First-principles data

formula  method  remark  shortest bond from adsorbate Pt to surface Pt [Å]  d_min(C–Pt), adsorbate C to surface Pt [Å]  max. Pt-C bond length (adsorbate) [Å]  r_max(C–C), adsorbate-internal bonds [Å]
Pt(CH2)(CH3)2Cp adsorbed on Pt(111)  rev-vdW-DF2  an adsorbate's ring lies on the surface, and has nearly left its metal; some starts fell apart, so it may be short-lived  2.59  2.03  2.29  1.52